First-principles data

Formula & Symmetry & Case & Functional & Result \\
\hline
Co3Pt2NiSi3 & P3m1 & (11-20) surface, 5.7 Å film & PBEsol & D(E) averaged from about 0.2 eV below to about 0.2 eV above EF 0.859 states/eV per atom; electron spin polarization in an energy window around EF -53.15 %; highest spin moment of any atom 1.002 Bohr magnetons \\
Fe2Co3Ni2 & - & film with its surfaces parallel to the (100) planes, about 8 Å thick (on the ordered crystal's own axes), with Ru for the outermost Fe & r²SCAN & D(E) averaged from about 0.2 eV below to about 0.2 eV above EF 0.752 states/eV per atom; electron spin polarization in an energy window around EF -64.23 %; highest spin moment of any atom 2.997 Bohr magnetons \\
Ir4Al (110) & I4/m & 8.5 Å film & PBEsol & D(E) averaged from about 0.2 eV below to about 0.2 eV above EF 0.767 states/eV per atom \\
Mg4IrRhGe2 (11-20) & P-6m2 & 10.7 Å film & PBEsol & D(E) averaged from about 0.2 eV below to about 0.2 eV above EF 0.457 states/eV per atom \\